{"formula": "Rb2BiSbO4", "sg": "C2", "xc": "MACE-MPA-0 (machine-learned potential)", "incompressibility [GPa]": 21}
{"formula": "D019 Ni3In", "case": "(11-20) in-plane biaxial strain of +3%", "xc": "N12", "net spin moment [μB per atom]": 0.1}
{"formula": "Na3Au3H4F2", "sg": "Cm", "xc": "DFT-PBEsol", "lowest optical phonon frequency at Γ (imaginary shown as negative) [1/cm]": 15.66, "mean electronic dielectric constant ε∞": 5.303, "long-wavelength index of refraction (isotropic average)": 2.303}
{"formula": "RbCsZnO2", "sg": "I4mm", "xc": "HISS", "calculated direct band gap [eV]": 4.024}
{"formula": "Cs2SnTeO6", "sg": "R3", "xc": "DFT-r2SCAN", "ε(0)": 7}
{"formula": "CaTi2Ir2", "sg": "I4/mmm", "case": "under 7.5 GPa", "xc": "rMS-RPBEl", "calculated energy band gap [eV]": 0.0}
{"formula": "Hf2Te", "sg": "I4/mmm", "case": "on the lattice of Ti2Te", "xc": "AM05", "DOS within ~0.2 eV of EF [states/eV per atom]": 0.647, "⟨vF⟩ [10⁵ m/s]": 5.586}
{"formula": "Y2TiNbGe2", "sg": "P-4m2", "xc": "DFT (LDA)", "atomic volume [Å³ per atom]": 20}